First-principles data

At the r2SCAN+rVV10 level, a Ru atom (bonded to 8 C, and to 3 Co of the surface) of intact adsorbed (benzene)(1,3-cyclohexadiene)ruthenium on bare Co(0001) (coverage 1.19 per nm²) (remark: partly dissociated, with a bond stretched by over 18%) shows a shortest Ru–C bond of 2.15 Å, a d_max(Ru–C) of 2.44 Å, a shortest Ru(adsorbate)–Co(surface) bond length of 2.74 Å, a maximum bond length r_max(Ru–Co_surf) of 2.88 Å and a perpendicular height above the outermost heavy atom of the adsorbate-free substrate of 2.5 Å.
At the r2SCAN+rVV10 level, a Ru atom (in a molecule with no bond to the surface; bonded to 10 C) of intact adsorbed Ru(EtCp)2 on pristine MgO(100) (surface coverage 0.71 nm⁻²) shows a shortest Ru–C bond of 2.17 Å, a d_max(Ru–C) of 2.20 Å and a perpendicular height above the outermost heavy atom of the adsorbate-free substrate of 4.2 Å.